Simulation summary

We ran r²SCAN+U+rVV10 on rhombohedral Rb$_{2}$MoCl$_{6}$ in No. 166 and found that its formation energy from the elements is -1.71 eV/atom. In the lab, Rb2MoCl6 (Fm-3m) shows a formation enthalpy of -1479 kJ/mol (single crystal, 298 K). When monoclinic Ti$_{3}$Cu$_{2}$Ga$_{4}$ in No. 12 is calculated with r2SCAN, the single-crystal elastic constant C11 is 247 GPa, the single-crystal elastic constant C12 is 84.7 GPa, the single-crystal elastic constant C13 is 65.5 GPa, the single-crystal elastic constant C22 is 266 GPa, the single-crystal elastic constant C23 is 81.3 GPa and the single-crystal elastic constant C33 is 242 GPa. When tetragonal Mg$_{2}$Rh$_{2}$PdZn$_{5}$ in No. 127 is calculated with r2SCAN, the spectral reflectance R(λ) at 450 nm is 43 %, the spectral reflectance R(λ) at 550 nm is 53 %, the spectral reflectance R(λ) at 633 nm is 57 % and the spectral reflectance R(λ) at 650 nm is 58 %. When langasite-type Ba$_{3}$Zn$_{3}$(TeO$_{6}$)(PO$_{4}$)$_{2}$ is calculated with r2SCAN, the slope of E$_{g}$ versus pressure is 45.1 meV/GPa, the theoretical volume deformation potential of the band gap a$_{V}$ is -3.85 eV, the theoretical volume deformation potential of the minimum direct band gap is -4.08 eV and the bulk modulus B is 85.3 GPa.